Computed values

Within DFT-LDA, GeSi4 [R3m] (+3% strain along [0001], no Poisson relaxation) is found to have a conduction-band effective mass of 0.27 m₀. cubic indium germanate (pressurized to 2 GPa) was studied in r²SCAN+D3(BJ), where its conduction-band effective mass equals 0.23 m₀. Within r2SCAN meta-GGA, cesium thallium trichloride [Fm-3m] (uniaxial strain ε = -1% along [110]) (remark: doubtful) is found to have a conduction-band effective mass of 0.30 m₀. double perovskite strontium magnesium tungstate [I4/m] (uniaxial strain ε = -1% along [001]) was studied in DFT-LDA, where its conduction-band effective mass equals 1.09 m₀. Within WC, the barium tin titanium oxide BaSnTi2O6 [Amm2] is found to have a conduction-band effective mass of 1.00 m₀. Within optB86b-vdW, ScAlB2N4 [P1] (P1 order with 67% unlike pairs) is found to have a conduction-band effective mass of 0.98 m₀. SeTeZn2 [P3m1] was studied in DFT (PBE), where its conduction-band effective mass equals 0.08 m₀. InGaAl4N6 [P3m1] was studied in revPBE+D3(BJ), where its conduction-band effective mass equals 0.34 m₀.